MACE-MPA-0 (machine-learned potential) gives AlIn₃PAsSb₂ [Cm] a ΔEf of -0.2 eV per atom. LDA gives ZnSb₂ [Pna2₁] a ΔEf of 0.0 eV per atom. SevenNet-l3i5 (machine-learned potential) gives dolomite-type SrMgC₂O₆ a ΔEf of -2.2 eV per atom. WC predicts that KNa2BN2 [I4/mmm] has a ΔEf of -0.5 eV per atom.